First-principles data

- HfO₄Th (I4₁/a): r²SCAN density 9.76 g/cm³, energy above competing phases 75 meV/atom, cohesive energy 7.87 eV/atom
- BaZnO2 (P3121): r²SCAN bulk modulus 93 GPa